{"compound": "rutile titanium dioxide", "space_group": "P4_2/mnm", "system": "hydrogen–gallium defect pair (H(i)–Ga(Ti)), C1 geometry, q = 0", "method": "r²SCAN", "remark": "the perfect host has unstable modes in r2SCAN", "hydrogen–oxygen bond distance in the defect center [Å]": 0.976, "H···O distance from the defect H atom to the nearest acceptor it points toward [Å]": 2.116, "total magnetic moment (spin contribution) [Bohr magnetons]": 0}